First-principles data

Formula; Symmetry; System; Method; Remark; Isotropic hyperfine parameter a for ²⁷Al [MHz]; ²⁷Al dipolar hyperfine coupling b (A_∥ = a_iso + 2b) [MHz]
α-Al₂O₃; R3̄c; substitutional Nb impurity at the Al site, charge -1, spin 3/2, about C3 symmetry, nucleus: Al with 6 O at 1.87 to 1.98 Å, 2.68 Å from the atom with the most spin; DFT-HSE06; the isotropic part lacks core polarization; -3.48; 1.03
wurtzite AlN; P6₃mc; substitutional Zr impurity at the Al site complexed with a N self-interstitial, charge -1, spin 1/2, about C1 symmetry, nucleus: Al with 5 N at 1.93 to 2.01 Å, 3.76 Å from the atom with the most spin; PBEsol on HSE06 geometries; "this charge is never the stable one; the isotropic part lacks core polarization"; 15.0; 4.51